{"formula": "InKTe2", "sg": "I4/mcm, tetragonal", "case": "neutral vacant K site", "xc": "r2SCAN+rVV10 with the RPA's correction", "RPA-corrected E_vac (least electronegative species) [eV]": 3.25}
{"formula": "ordered Hf0.5Ti0.5N", "sg": "R-3m, rhombohedral", "case": "neutral vacant Hf site", "xc": "r2SCAN with the RPA's correction", "RPA-corrected E_vac (least electronegative species) [eV]": 2.46}
{"formula": "fluorite-type PtAl2", "sg": "Fm-3m", "case": "neutral Al vacancy", "xc": "r2SCAN with the RPA's correction", "RPA-corrected E_vac (least electronegative species) [eV]": 2.53}
{"formula": "Ru3Mo", "sg": "P-6m2, hexagonal", "case": "neutral vacant Mo site", "xc": "r2SCAN with the RPA's correction", "RPA-corrected E_vac (least electronegative species) [eV]": 2.31}
{"formula": "Mo4N3", "sg": "Imm2", "case": "neutral Mo vacancy", "xc": "r2SCAN with the RPA's correction", "RPA-corrected E_vac (least electronegative species) [eV]": 1.60}